Crystal & Symmetry & Case & Theory & Remark & Result \\
\hline
W2C & P-31m & - & the Boltzmann equation for a metal (r2SCAN, scaled by Ziman's formula, with PBEsol's spin-orbit correction) & - & ρ$_{ph}$(77 K) from Ziman's formula (r2SCAN, with any SOC correction) 10.44 uOhm cm \\
BaLaO & P4/nmm & compare: mixture & PBEsol & - & PBEsol band gap 0.00 eV \\
DyFe4Be & P6/mmm & (20-23) surface & r2SCAN & - & surface formation energy 2.14 J m-2 \\
Y$_2$MnFeO$_6$ & P2$_1$/c & temperature: 300 & r2SCAN+U & without scattering by spins & largest principal value of the r2SCAN+U BTE lattice thermal conductivity tensor at 300 K 6.04 W/(m·K); average lattice thermal conductivity of the isotopically pure crystal at 300 K (BTE, r2SCAN+U) 5.82 W/(m·K); BTE-calculated LTC along the a axis at 300 K using r2SCAN+U 5.90 W/(m·K); b-axis κ$_L$ at 300 K from the phonon BTE with r2SCAN+U 6.04 W/(m·K); c-axis lattice thermal conductivity at 300 K from the Boltzmann transport equation with r2SCAN+U 5.51 W/(m·K) \\